Formula; Space group; Functional; Formation energy [eV atom⁻¹]
rhombohedral GaAl4As3Sb2; No. 160; DFT (PBEsol); -0.27